Computed values

Crystal & Space group & Case & Theory & Remark & Result \\
\hline
hydroxyl-covered wurtzite-type ZnO(0001) bearing 5.6 bridge-bonded OH groups per square nanometer & - & F atom (bonded to B, and to Zn of the surface; one of 2 alike) of intact adsorbed BF3, at a coverage of 0.92/nm² & PBEsol ΔSCF on r2SCAN+rVV10 geometries & not checked against measurements; the slab has an unscreened polarization field; a bond of the surface opens & core-level F 1s binding-energy shift (relative to F bonded to B in gaseous BF3) -5.50 eV \\
wurtzite AlN & P6$_{3}$mc & Mg$_{\mathrm{Al}}$–O$_{\mathrm{N}}$ center, charge +1, spin 1/2, about Cs symmetry, nucleus: Al with 4 N at 1.87 to 1.91 Å, 1.91 Å from the atom with the most spin & HSE06 hybrid DFT & - & quadrupole coupling eQVzz/h of ²⁷Al 5.37 MHz; field-gradient asymmetry η 0.14; net spin on the atom (in its Voronoi cell) -0.001 electrons; net s spin on the atom (in its PAW sphere) -0.003 electrons; net p spin on the atom (in its PAW sphere) -0.003 electrons; net d spin on the atom (in its PAW sphere) 0.005 electrons \\
Pca2₁ Hf$_{0.5}$Zr$_{0.5}$O$_{2}$ with 3.12% Sr on cation sites, compensated by vacancies on 1.56% of O sites & - & coherent with the (111) plane of the polar phase at -3% biaxial strain, in its own most stable orientation, one SQS supercell (Zr$_{16}$Hf$_{15}$SrO$_{63}$) & HSE06 on r2SCAN+rVV10 geometries & not checked against measurements & highest filled level relative to the polar Pca21 film's (aligned at the anions) 0.00 eV; lowest empty level relative to the polar Pca21 film's (aligned at the anions) -0.03 eV \\
polar o-phase (Pca21) Hf$_{0.5}$Zr$_{0.5}$O$_{2}$ (011) film with 4 layers of metal ions and vacuum on both sides & - & polar axis c, Hf and Zr in alternate planes, 1×2 cell, with 1 × (O²⁻ added on the positive face and O²⁻ taken off on the negative face) per 75 Å² cell, faces named by its polarization as cut & one-shot HSE06 on r2SCAN+rVV10 orbitals and geometries & not checked against measurements; the film left that phase as it relaxed, and what it became depends on the search; the bare film is only metastable & energy change from the bare film (per pair of charges put on the faces, negative if favorable) -2.764 eV \\
amorphous ternary oxide containing indium and gallium in a mole ratio of 1 to 5 & - & Ga atom (bonded to 4 O; 2.82 Å from the defect) at an O vacancy holding two H (charge +2; as one H on metal and a hydroxyl; the missing O was bonded to 3 Ga; nearest metals Ga at 1.9 Å, Ga at 2.2 Å, Ga at 2.3 Å, In at 3.5 Å and Ga at 3.7 Å) & r2SCAN meta-GGA & not checked against measurements; a learned potential made the glass; without the cell's charged background, about 0.2 eV higher per unit of positive charge; with the core hole its sign may differ & initial-state Ga 1s binding-energy shift (relative to its element's mean in the defect-free film) 0.82 eV; initial-state Ga 1s binding-energy shift (relative to the same atom without the defect) -0.03 eV \\
rock salt MgO & - & Ga$_{\mathrm{Mg}}$–Sc$_{\mathrm{Mg}}$ center, lowest formation energy configuration for each q & r2SCAN meta-GGA & the supercell may bias an open shell's anisotropy; not checked against measurements & lowest principal value of the elastic dipole (positive if it expands the crystal) (charge -1, Fermi level at the valence band top) 14.5 eV; middle principal value of the elastic dipole (positive if it expands the crystal) (charge -1, Fermi level at the valence band top) 21.4 eV; highest principal value of the elastic dipole (positive if it expands the crystal) (charge -1, Fermi level at the valence band top) 22.9 eV \\
InGaZnO4 (R3m) with Ge on 25% of the Zn sites (3.1×10²¹ cm⁻³) & - & crystal with Ga and Zn in separate layers, periodic array of neutral dopants, at the undoped r2SCAN lattice, site symmetry m & r2SCAN meta-GGA & not checked against measurements; the host is distorted throughout the cell & mean nearest-neighbor distance of Ge 2.142 Å; shortest nearest-neighbor distance of Ge 1.906 Å; longest nearest-neighbor distance of Ge 2.811 Å; displacement of Ge from the lattice site 0.24 Å; mean nearest-neighbor distance of the replaced atom in the undoped host 1.987 Å; mean linear lattice strain if the cell were freed 0.271 % \\
alpha-quartz SiO2 & P3221 & Ag on Si's site, net spin 1 μB at charge -2 and 0 μB at charge -3, in a metastable form at charge -3 & HISS & an unsure charge correction & mass-weighted displacement ΔQ between the charge states (-2/-3) 7.78 amu^½ Å; largest displacement of an atom between the charge states (-2/-3) 0.76 Å \\
amorphous In-Zn oxide (In:Zn = 5:1) & - & In atom (bonded to 6 O; 3.97 Å from the defect) at interstitial H (charge -1; as H on metal; nearest metals In at 1.8 Å, In at 2.3 Å, In at 2.5 Å, In at 3.1 Å and In at 3.1 Å) & LAK on r2SCAN geometries & such values missed their lab check, which had only other elements; a learned potential made the glass; usually not the lowest form at this charge; includes a lasting rearrangement of the glass & quadrupole coupling C_Q of ¹¹⁵In 309 MHz \\
amorphous In-Ga-Zn-O (In:Ga:Zn = 1:1:4) & - & O atom (bonded to 1 In and 3 Zn; 2.98 Å from the defect) at an O vacancy (charge 0; the missing O was bonded to 1 In and 3 Zn; nearest metals Zn at 1.5 Å, Zn at 1.6 Å, Zn at 1.6 Å, In at 2.4 Å and Zn at 3.6 Å) & r2SCAN meta-GGA & such values missed their lab check; a learned potential made the glass & quadrupole coupling C_Q of ¹⁷O -3.23 MHz; field-gradient asymmetry η 0.37 \\
a bilayer of α-In2Se3-type Al2Se3 (fourfold side up) on α-In2Se3-type Al2Se3 (fourfold side down) in AbBcA BcAaB stacking & - & sites lettered from the bottom, anions in capitals & rev-vdW-DF2 & not checked against measurements; sensitive to the choice of valence shells & interlayer spacing between the facing atomic planes 3.179 Å \\
amorphous In-Ga-Zn oxide (In:Ga:Zn = 2:3:1) & - & O atom (bonded to 1 In, 1 Ga and 2 Zn; 3.31 Å from the defect) at an O vacancy holding one H (charge +1; as H on metal; the missing O was bonded to 1 In, 2 Ga and 1 Zn; nearest metals Ga at 2.0 Å, Zn at 2.1 Å, In at 2.3 Å, Ga at 2.4 Å and Ga at 3.4 Å) & HSE06 on r2SCAN geometries & such values missed their lab check; a learned potential made the glass; includes a lasting rearrangement of the glass & quadrupole coupling C_Q of ¹⁷O -1.57 MHz \\
Si self-diffusion along the Σ5 (310)[001] symmetric tilt grain boundary in diamond-cubic Si & - & defect charge state 0 & HSE06 hybrid DFT & not checked against measurements; not relaxed in its magnetic state; a lower path may exist & activation energy in the easiest direction minus the bulk's -1.14 eV \\
V_O + 2 H near the m-HfO$_{2}$(001)/a-SiO$_{2}$ interface & - & defect depth 5.9 Å from interface 1, host m-HfO$_{2}$ & r2SCAN meta-GGA & one site in one model; a metastable level in HSE06; the passivant doesn't stay bonded at the defect; the same calculation in HSE06 missed its lab check & transition level above valence band of monoclinic HfO2 (+4/+3) 2.64 eV \\
anatase (TiO$_{2}$) & - & Co$_{\mathrm{Ti}}$ defect, charge +2, spin 3/2, about C1 symmetry, nucleus: Ti with 6 O at 1.86 to 2.32 Å, 3.13 Å from the atom with the most spin & DD-PBE0 on HSE06 geometries & hardly checked against measurements for such a metal; a lower, rearranged state exists & isotropic ⁴⁷Ti hyperfine coupling a 0.97 MHz; axial ⁴⁷Ti hyperfine coupling b (A∥ = a + 2b) -0.08 MHz \\
C on N's site with added H near the interface of Al2O3 on GaN(0001) & - & 1.5 Å into the GaN from interface 1, the Ga face, (0001), of GaN against Al2O3 & HSE06 hybrid DFT & one site in one model; shallow levels aren't counted; includes a wider rearrangement of the stack; its depth differs with its charge & stable charge with the Fermi level at the VBM of GaN 4 e; stable charge with the Fermi level at the CBM of GaN 0.00 e \\
β-Ga2O3 & C2/m & Tc on Ga's site, charge +1, spin 3/2, on the Ga site with 6 O at a mean 2.00 Å, about Cs symmetry, nucleus: Ga with 4 O at 1.82 to 1.86 Å, 3.38 Å from the atom with the most spin, mean of 2 alike, the lower in isotropic coupling's size of 2 such & HSE06 hybrid DFT & the isotropic part lacks core polarization & isotropic ⁶⁹Ga hyperfine coupling a 10.2 MHz; axial ⁶⁹Ga hyperfine coupling b (A∥ = a + 2b) 1.09 MHz \\
amorphous ternary oxide containing gallium and zinc in a mole ratio of 2 to 1 & - & Ga atom (bonded to 4 O; 3.15 Å from the defect) at an O vacancy holding one H (charge +1; as H on metal; the missing O was bonded to 2 Ga and 1 Zn; nearest metals Ga at 1.6 Å, Zn at 2.4 Å, Ga at 2.4 Å, Ga at 3.1 Å and Ga at 3.1 Å) & r2SCAN meta-GGA & such values missed their lab check; a learned potential made the glass & quadrupole coupling C_Q of ⁷¹Ga 15.9 MHz; field-gradient asymmetry η 0.67 \\
β-Si$_{3}$N$_{4}$(0001) (NH$_{2}$: 6.0/nm², NH: 6.0/nm²) & - & reaction N-H* + SnCl4 → N-SnCl3* + HCl (first ligand exchange), simulation cell of area 1.50 nm² & RPBE//r2SCAN+rVV10 & r2SCAN+rVV10 missed its lab check on barriers & activation barrier (from the adsorbed state) 1.21 eV; transition-state energy (relative to the separated reactants) 1.31 eV; reverse barrier (from the adsorbed products) 0.09 eV; overall barrier (largest rise from any state to a later one, desorption included) 1.31 eV \\
amorphous In-Ga-Zn-O (In:Ga:Zn = 3:1:2) & - & O atom (bonded to 3 In and 1 Zn; 2.89 Å from the defect) at an O vacancy with one H 4.4 Å away (charge -1; as H on metal; the missing O was bonded to 3 In; the metals nearest to the vacant site are In at 1.5 Å, In at 2.2 Å, Ga at 2.5 Å, In at 2.7 Å and In at 3.5 Å) & HSE06 on r2SCAN geometries & such values missed their lab check; a learned potential made the glass; it may ionize in a larger cell; metals trap two of the electrons, and in HSE06 such forms are almost never as stable as charge +1; includes a lasting rearrangement of the glass & quadrupole coupling C_Q of ¹⁷O 2.01 MHz \\
ferroelectric orthorhombic (Pca2_1) Hf$_{0.5}$Zr$_{0.5}$O$_{2}$(001) sandwiched between short-circuited Si-terminated CoSi$_{2}$(001) electrodes & - & 8 cation planes thick, ordered alloy, fluorite-type CoSi2 strained to fit the film, abrupt single-domain model, polarization counted from cubic fluorite, with 1/2 O added for each outermost cation at its top interface, polarized toward the top interface & r2SCAN+rVV10 & not checked against measurements; the electrode is strained by up to 5.1% & out-of-plane electric field in the film (negative if it opposes the polarization) -2.4 MV/cm \\
Rh & Fm-3m & cleavage through a sheet of interstitial H in the (111) plane, 15.99 H per nm² or 1 per primitive cell of the plane, neutral cell, cut between atomic planes 2.19 Å apart & RPBE on rescaled r2SCAN geometries & not checked against measurements & relaxed work of separation (both faces together) 1.929 J/m² \\
gas-phase reaction WOCl$_{4}$ + CH$_{3}$CH(CH$_{3}$)OH → WO(CH$_{3}$CH(CH$_{3}$)O)Cl$_{3}$ + HCl & - & - & ωB97M-V//ωB97X-D3(BJ) & this method missed its lab check on activation energies & activation enthalpy at 298 K (from separated reactants, singlet path) -14.5 kJ/mol \\
NH$_{3}$ on Cl/Mo(321) at an Cl precoverage of 7.2 atoms/nm² & - & A = 1.11 nm² & rev-vdW-DF2 & this method missed its lab check on clean surfaces & adsorption energy (negative if bound) -1.17 eV; change in adsorption energy from the clean surface (positive if weaker) 0.02 eV \\